First-principles data

* InGaSSe [P-6m2]: GW (G₀W₀@PBE) calculated smallest direct gap 1.377 eV